Calculated properties

| Crystal | Symmetry | Case | Functional | Remark | Isotropic hyperfine interaction with the ²⁹Si nucleus [MHz] | A_dip(²⁹Si) (A∥ = A_iso + 2A_dip) [MHz] |
|---|---|---|---|---|---|---|
| diamond cubic Si | Fd-3m | interstitial Ta, charge +2, spin 3/2, about Td symmetry, nucleus: Si with 4 Si at 2.34 to 2.44 Å and 1 Ta at 2.49 Å, 2.49 Å from the atom with the most spin, mean of 4 alike | DD-PBE0 on HSE06 geometries | sensitive to the k-mesh; the isotropic part lacks core polarization | 3.67 | 0.13 |
| 4H-carborundum | - | boron replacing carbon (BC), 4H polytype, charge +1, spin 1, on the quasi-cubic site of C, about Cs symmetry, nucleus: Si with 3 C at 1.88 to 1.89 Å and 1 B at 1.93 Å, 1.93 Å from the atom with the most spin | r2SCAN on HSE06 geometries | the ground state is unsure; the isotropic part lacks core polarization | 17.7 | 0.51 |